Formula & Space group & System & Theory & Remark & Average κ$_L$ at 300 K (MLIP, BTE) [W/(m·K)] & Lattice thermal conductivity along the most conductive direction at 300 K from the Boltzmann transport equation with a machine-learned potential [W/(m·K)] & Lattice contribution to the thermal conductivity at 300 K, minimized over direction (Boltzmann equation, ML interatomic potential) [W/(m·K)] & max-to-min anisotropy ratio of the phonon thermal conductivity at 300 K from BTE calculations with a machine-learned force field & κ$_L$,avg (300 K, isotopically pure, BTE, MLIP) [W/(m·K)] & κ$_L$ along a at 300 K (MLIP, BTE) [W/(m·K)] \\
\hline
NaGd2Te3 & C2/m & temperature: 300 & Boltzmann equation in PET-OMat, on a structure that the potential relaxed and DFT didn't & without scattering by electrons or spins; metallic, and in good metals electrons carry most of the heat; the lattice part leaves out scattering by electrons, so may be too high & 3.30 & 3.96 & 2.92 & 1.36 & 3.34 & 3.63 \\